{"formula": "Pb₂Si(010) slab", "sg": "Imm2, #44", "case": "13.9 Å thick film", "xc": "MS2", "remark": "doubtful: the cells may differ in a second way, such as a distortion that only some of them made, so their differences needn't come from the stated change", "work function [eV]": 3.79}
{"formula": "Cd₁₂Se₉Te₂S", "sg": "Cm, #8", "xc": "DFT (PBE)", "formation energy [eV per atom]": -0.59}
{"formula": "monoclinic GaAlO₃(100) slab", "case": "5.9 Å thick film", "xc": "WC", "remark": "doubtful: it includes the strain energy of another functional's geometry", "surface energy [J/m²]": 0.89}
{"formula": "CoWP", "sg": "Pnma", "xc": "DFT (PBEsol)", "density of states within about 0.4 eV of the Fermi level [states/eV per atom]": 0.636}
{"formula": "α-SnO", "sg": "P4/nmm, #129", "case": "two-dimensional structure, thickness of 4 layers", "xc": "vdW-DF-cx", "electron affinity [eV]": 3.79, "experiment": "SnO (P4/nmm): electron affinity 3.8 eV (printed film about 4 nm thick, UPS)"}
{"formula": "L12 Ni₃Mn(111) slab", "case": "4.0 Å thick film", "xc": "DFT (PBEsol)", "mean distance to the nearest neighbour [Å]": 2.416, "distance between the film's outermost nuclei [Å]": 2.224, "shortest distance between two atoms [Å]": 2.394}
{"formula": "BiSb₃STe₅", "sg": "Cm, #8", "case": "two-dimensional structure, thickness of 2 layers", "xc": "PBE+D3(BJ)", "remark": "doubtful", "ionization potential [eV]": 4.52}
{"formula": "α-Mg₃Bi₂(112̄0) slab", "sg": "P3̄m1, #164", "case": "4.7 Å thick film", "xc": "SCAN", "theoretical smallest direct gap [eV]": 1.094}
{"formula": "MgZnO2", "sg": "P3m1", "xc": "PBE+D3(BJ)", "theoretical widest gap near the Fermi level [eV]": 1.703, "theoretical gap between filled and empty levels [eV]": 1.703, "experiment": "Mg0.5Zn0.5O (alloy): band gap 4.5 eV (film, metastable solid solution)"}
{"formula": "2H-WSe₂", "sg": "P6₃/mmc, #194", "case": "substitutional arsenic impurity at the selenium site, (0001)-oriented, in-plane biaxial strain of +4.5%, 1 of 16 sites doped", "xc": "PBE+D3(BJ)", "substitution energy [eV]": 1.38}
{"formula": "In₆P₄SbAs", "sg": "Pm, #6", "xc": "DFT (PBEsol)", "density [g/cm³]": 5.123, "mean distance to the nearest neighbour [Å]": 2.573, "lattice constant a [Å]": 7.378, "lattice constant b [Å]": 4.252, "lattice constant c [Å]": 10.43, "β of the conventional cell [°]": 90.03}
{"formula": "Sc₄InN₅", "sg": "R3̄m, #166", "case": "substitutional carbon impurity at the nitrogen site (site 2 of 3), dopant: C, 20%", "xc": "rSCAN", "theoretical gap between filled and empty levels [eV]": 0.000}
{"formula": "AuAl", "sg": "Pnma", "case": "(001) surface, 6.3 Å film", "xc": "WC", "density of states within about 0.2 eV of the Fermi level [states/eV per atom]": 0.334}
{"formula": "PdP₂", "sg": "C2/c, #15", "xc": "DFT-LDA", "mean distance from P to its 4 nearest neighbours [Å]": 2.260}
{"formula": "Ga8P6AsSb", "sg": "Cm", "xc": "DFT (PBE)", "density [g/cm³]": 4.394, "mean distance to the nearest neighbour [Å]": 2.402, "lattice constant a [Å]": 26.06, "lattice constant b [Å]": 3.976, "lattice constant c [Å]": 6.886, "β of the conventional cell [°]": 95.08}
{"formula": "VTaNbC₃", "sg": "P3m1, #156", "case": "neutral carbon self-interstitial, 24-atom host supercell, chemical potentials taken from the elemental phases", "xc": "MS2", "remark": "doubtful: it includes the strain energy of another functional's geometry", "formation energy [eV]": 3.63}
{"formula": "HgSnCO", "sg": "R3m, #160", "case": "neutral mercury vacancy, calculated in a cell of 64 atoms", "xc": "r2SCAN meta-GGA", "mean outward shift of the defect site's first shell of neighbours [Å]": 0.221, "largest shift of a host atom [Å]": 0.252}
{"formula": "InGa₃Se₄", "case": "two-dimensional structure", "xc": "DFT (PBEsol)", "formation energy [eV per atom]": -0.52}
{"formula": "SnSSe", "sg": "P6₃mc, #186", "xc": "HSEsol", "theoretical smallest direct gap [eV]": 1.559}
{"formula": "BiSc₃Se₂Te₃S", "case": "two-dimensional structure", "xc": "DFT-LDA", "remark": "doubtful", "ionization potential [eV]": 6.07}
{"formula": "beta-HfNBr", "xc": "HSEsol", "theoretical smallest direct gap [eV]": 3.457}
{"formula": "CuPt-ordered InGaSb₂(112̄0) slab", "case": "8.9 Å thick film", "xc": "DFT (PBEsol)", "electron affinity [eV]": 3.98}
{"formula": "α-Hf(101̄0) slab", "case": "8.2 Å thick film", "xc": "MACE-MPA-0 (machine-learned potential)", "surface energy [J/m²]": 1.82}
{"formula": "Sc₂AlN₃", "sg": "Cmcm, #63", "xc": "DFT (PBEsol)", "remark": "doubtful: the gap is so narrow that the bands may be inverted", "hole mass (harmonic mean over directions) [m_e]": 0.406}